Simulation summary

Q: What does r2SCAN+rVV10 give for a freestanding (011)-oriented ZrO2 thin film 16 cation layers thick, cut from the ferroelectric orthorhombic Pca2_1 phase (c as the polar axis, unpassivated, surface polarity assigned as cleaved) (remark: not checked against measurements; the film left that phase as it relaxed, and what it became depends on the search; the k-mesh can miss a band edge)?
A: The ionization potential of the positively poled surface is 6.17 eV, the IE of the P⁻ face is 6.17 eV, the electron affinity E_vac − E_C on the side with positive bound polarization charge is 2.04 eV, the depth of the conduction band minimum below the vacuum level of the negative polar face is 2.04 eV and the calculated band-gap energy (counting any surface states) is 4.13 eV.

Task: estimate the r2SCAN+rVV10 result for a free-standing (011) film of 8 cation layers cut from polar orthorhombic (Pca21) Hf0.5Zr0.5O2 (polar axis c, Hf and Zr in alternate planes, with 1 × (O replaced by N on the positive face and H⁺ added on the negative face) per 37 Å² cell) (remark: the same calculation in HSE06 missed its lab check; sensitive to the arrangement of H; the k-mesh can miss a band edge).
Answer: ionisation energy I from bulk E_v at the surface with positive bound charge 6.39 eV and ionization energy from the bulk VBM at the negative polar surface 6.12 eV